Computed values

We ran r2SCAN+rVV10 on the reaction Si-O + H2S → Si-SH + H-O of one molecule with one Si-O bond in amorphous SiOCN with 11% H (modelled as Si40O40N18C10H14) (at one 1.61 Å bond picked as typical, with the attacked Si bonded to 2 O, 1 N and 1 C, and the leaving O to 2 Si at an angle of 152° to the bond) (remark: barely checked against measurements; the glass is a bond-switching model; probably about 0.2 eV too low, to judge by coupled cluster on molecules; the attacked bond doesn't fully break) and found that its transition-state energy (relative to the free gas and the empty glass) is 2.38 eV and its activation barrier (from the molecule's lowest state beside the bond) is 1.94 eV.

We ran r2SCAN meta-GGA on Hf₀.₅Zr₀.₅O₂ in the tetragonal P42/nmc structure with Sr replacing 3.12% of the cations, charge-balanced by vacancies on 1.56% of the O sites (polar-phase (001) in-plane lattice, ε∥ = -3%, this phase in its lowest-energy epitaxial orientation, single quasirandom Zr₁₆Hf₁₅SrO₆₃ supercell) (remark: the same calculation in r2SCAN+rVV10 missed its lab check; the tetragonal cell has distorted in this method) and found that its energy relative to the polar Pca21 film is 13.2 meV per formula unit.

We ran r2SCAN on HSE06 geometries on a pair made of silicon at the zirconium position and niobium at the zirconium position in baddeleyite (zirconia) (charge 0, spin 1/2, about C1 symmetry, nucleus: Zr with 7 O at 2.03 to 2.31 Å, 3.94 Å from the atom with the most spin) (remark: hardly checked against measurements for such a metal; the isotropic part lacks core polarization; in a test radical the isotropic part was over 25% off the all-electron value) and found that its axial ⁹¹Zr hyperfine coupling b (A∥ = a + 2b) is -0.54 MHz.

When the reaction PH2C(CH3)3(g) → PHC(CH3)3* + H* (dissociative adsorption) at neighbouring atoms of two dimers in one row (bare Ge and bare Ge) on clean Ge(001)-(2×1) surface (surface supercell of 2.56 nm²) is calculated with RPBE//r2SCAN+rVV10 (remark: not checked against measurements), the adsorption energy before reaction (negative if bound) is -0.39 eV and the reaction energy (from the separated reactants to the product) is -0.21 eV.

We ran PBEsol on r2SCAN geometries on iron at the silicon position in TaSi₂ (tantalum disilicide) (space group P6₂22, #180) (remark: not checked against measurements) and found that its solution energy (against bulk Fe and bulk Si) is 1.36 eV.

We ran PBEsol on r2SCAN geometries on manganese diffusing by the vacancy mechanism in Ni₂Al₃ (space group P-3m1, #164) (substitutional on the Al site, paired with an Al vacancy, chemical potentials limited by the elemental phases or spontaneous vacancy formation, competing compounds neglected) (remark: the same calculation in r2SCAN missed its lab check; an upper bound; diffusion in real samples may be far faster) and found that its activation energy of diffusion with equilibrium vacancies (Ni-rich) is 2.79 eV and its activation energy of diffusion with equilibrium vacancies (Al-rich) is 3.82 eV.

When strontium at the hafnium position in monoclinic hafnium oxide (space group P2₁/c, #14) (charge -1, spin 1/2, about C1 symmetry, nucleus: Hf with 7 O at 1.97 to 2.30 Å, 2.09 Å from the atom with the most spin) is calculated with HSE06 hybrid DFT (remark: this charge is never the stable one; the isotropic part lacks core polarization), the principal ¹⁷⁷Hf hyperfine value (smallest in size) is -21.0 MHz, the principal ¹⁷⁷Hf hyperfine value (middle in size) is -22.8 MHz and the principal ¹⁷⁷Hf hyperfine value (largest in size) is -25.1 MHz.

We ran r2SCAN+rVV10 on a single Mg adatom on uncoated NiAl(110) (remark: this method missed its lab check on barriers) and found that its hopping diffusion barrier in the easiest direction is 0.307 eV and its hopping diffusion barrier in the second easiest direction is 0.577 eV.

When an O atom (bonded to 2 Ga and 1 Zn; 3.80 Å from the defect) at an O vacancy (charge 0; the missing O was bonded to 1 Ga and 2 Zn; nearest metals Ga at 1.4 Å, Zn at 1.5 Å, Zn at 1.8 Å, Ga at 3.3 Å and Ga at 3.4 Å) in amorphous gallium-zinc oxide (1:1 Ga:Zn) is calculated with HSE06 on r2SCAN geometries (remark: such values missed their lab check; a learned potential made the glass), the quadrupole coupling C_Q of ¹⁷O is 6.24 MHz.

When TS3 of aqueous Si-N bond cleavage in Si(OH)₃-NHSiH₃ (a silicon nitride cluster model) by F⁻ (4 further explicit waters, etchant at 1 mol/L, associative path; at this point: H transfer) is calculated with ωB97M-V/SMD//B3LYP-D4, the Si-N Wiberg bond order (bond to the leaving group) is 0.35, the intrinsic atomic orbital charge on the central Si is 1.88 e and the intrinsic atomic orbital charge on the leaving N is -0.94 e.

We ran r2SCAN+rVV10 on the reaction In* + THF(g) → In(THF)* at a top In atom (originally bonded to 3 O and 3 F) on fluorinated (111)-oriented slab of bixbyite In₂O₃ with 3.4 × 10¹⁴ fluorine atoms per cm² (cell area 1.78 nm²) (remark: not checked against measurements; a state may be metastable) and found that its reaction energy of the ligand's uptake is -0.73 eV.

When an In atom (bonded to 5 O; to 6 O without the defect; 2.42 Å from the defect) at an O vacancy (charge +2; the missing O was bonded to 2 In and 2 Zn; nearest metals In at 2.2 Å, Zn at 2.2 Å, In at 2.4 Å, Zn at 2.5 Å and Zn at 3.2 Å) in amorphous indium-zinc oxide (1:5 In:Zn) is calculated with r2SCAN meta-GGA (remark: not checked against measurements; a learned potential made the glass; the structure isn't a minimum in HSE06; without the cell's charged background, about 0.2 eV higher per unit of positive charge; with the core hole its sign may differ), the initial-state In 1s binding-energy shift (relative to its element's mean in the defect-free film) is 0.28 eV and the initial-state In 1s binding-energy shift (relative to the same atom without the defect) is 0.43 eV.

When C on O's site next to Ga on Si's site in alpha-quartz SiO2 (space group P3221) (in its lowest form at each charge) is calculated with HSE06 hybrid DFT (remark: the supercell may bias an open shell's anisotropy; not checked against measurements), the change in formation energy at a hydrostatic volume change of -1.5% (charge 0) is -15 meV, the change in formation energy at a hydrostatic volume change of +1.5% (charge 0) is 30 meV, the change in formation energy at -2% biaxial strain in the (001) plane (charge 0) is -220 meV, the change in formation energy at +2% biaxial strain in the (001) plane (charge 0) is 328 meV, the change in formation energy at -1% strain under uniaxial stress along [100] in the most favourable orientation (charge 0) is -149 meV and the change in formation energy at +1% strain under uniaxial stress along [100] in the most favourable orientation (charge 0) is -24 meV.

When Pd_Ru in a-Ru₇₀Ta₃₀ (mean value over the sites sampled) is calculated with RPBE on r2SCAN geometries (remark: not checked against measurements; a learned potential made the glass), the substitution energy (against bulk Pd and bulk Ru) is 0.16 eV.

We ran r2SCAN meta-GGA on gold at the germanium position in rutile germanium dioxide (space group P4₂/mnm, #136) (lowest-energy configuration for each charge state) (remark: not checked against measurements) and found that its relaxation volume (charge 0) is 10.2 Å³.

When an O atom (of a hydroxyl; neighbours Ga at 1.89 Å (which has 5 O), Zn at 2.00 Å (4 O); H at 0.976 Å; 0.98 Å from the defect) at interstitial H (charge +1; as a hydroxyl; nearest metals Ga at 2.4 Å, Zn at 2.6 Å, Ga at 2.7 Å, Ga at 3.3 Å and In at 3.4 Å) in non-crystalline In–Ga–Zn oxide with [In]:[Ga]:[Zn] = 1:2:1 is calculated with r2SCAN ΔSCF (remark: a learned potential made the glass; without the cell's charged background, about 0.2 eV higher per unit of positive charge), the core-level O 1s binding-energy shift (relative to its element's mean in the defect-free film) is 1.98 eV.

When a free-standing 0.62 nm diameter [100] nanowire of TaC (space group Fm-3m) (12 atoms per repeat, as Ta6C6, 300 K, current along the wire) is calculated with PBEsol on rescaled r2SCAN geometries (remark: not checked against measurements), the ballistic conductance is 3.86 G₀, the ballistic conductance per cross-sectional area is 1.01 ×10¹⁵ S/m², the ratio to the bulk's ballistic conductance per area is 1.06 and the ratio to the bulk's conductivity (at the same constant relaxation time) is 0.666.

We ran DD-PBE0 on HSE06 geometries on palladium at the gallium position in wurtzite gallium nitride (charge +1, spin 1, about C3v symmetry, nucleus: Ga with 4 N at 1.94 to 1.99 Å, 5.14 Å from the atom with the most spin) (remark: the isotropic part lacks core polarization) and found that its isotropic ⁶⁹Ga hyperfine coupling a is -2.64 MHz and its axial ⁶⁹Ga hyperfine coupling b (A∥ = a + 2b) is 0.08 MHz.

We ran HSE06 on r2SCAN+rVV10 geometries on Si-substituted wurtzite ZnO (cation-site fraction 4.17%) with compensating cation vacancies (cation-site fraction 4.17%) (zero stress, single Zn₄₄Si₂O₄₈ SQS, lowest-energy unconstrained switching path found, 48 f.u. reversed) and found that its calculated band gap (at the transition state) is 2.5 eV.

When an O vacancy with added NH near the interface of SiO2 on the polar faces of 4H-SiC (model 3) (depth 0.8 Å in a-SiO₂ from interface 1, on Si-face 4H-SiC (0001)) is calculated with HSE06 hybrid DFT (remark: one site in one model; the passivant doesn't stay bonded at the defect; its rebonding leaves an atom further out short of a bond; not checked against measurements), the binding energy (positive if bound) relative to a free NH radical (charge +1 before and after) is 5.50 eV.

When INT2 for In–O bond cleavage in InCl₂(H₂O)-OIn(OH)₂(H₂O) (In₂O₃ cluster model) by aqueous HF₂⁻ (3 further explicit waters, etchant at 1 mol/L, a path on which the metal first binds the new group; at this point: with the bond whole and a new group other than water on the metal) is calculated with ωB97M-V/SMD//B3LYP-D4, the In-O Wiberg bond order (bond to the leaving group) is 0.33, the intrinsic atomic orbital charge on the central In is 1.35 e and the intrinsic atomic orbital charge on the leaving O is -0.90 e.

We ran LAK on r2SCAN geometries on a Ga atom (bonded to 4 O; 3.19 Å from the defect) at an O vacancy holding one H (charge -1; as H on metal; the missing O was bonded to 2 Ga and 1 Zn; nearest metals Ga at 1.5 Å, Ga at 1.5 Å, Zn at 2.0 Å, Zn at 3.8 Å and In at 3.8 Å) in amorphous InGaZnO₄ (remark: such values missed their lab check; a learned potential made the glass; metals trap two of the electrons, and in HSE06 such forms are almost never as stable as charge +1) and found that its quadrupole coupling C_Q of ⁷¹Ga is 12.8 MHz.

When an ordered alloy formed by replacing 1 out of every 16 W atoms with Ti in W (tungsten) (space group Im-3m, #229) (charge-neutral W₁₅Ti cell with Pm-3m symmetry, uniaxial tensile loading along [100], all other stress components relaxed to zero) is calculated with r2SCAN meta-GGA (remark: not checked against measurements; earlier instabilities weren't tested), the ideal tensile strength (first peak of the true stress) is 33.5 GPa, the engineering tensile strain at the peak stress is 16.4 % and the change in the ideal tensile strength from the pure host's is 3.6 %.

We ran HISS on the ruthenium interstitial in 4H-silicon carbide (M_tot = 0 μ_B at q = 0, M_tot = 1 μ_B at q = -1) (remark: one charge is never the lowest (negative U); such values missed their lab check) and found that its emission width at 0 K (hole capture at charge -1) is 0.28 eV.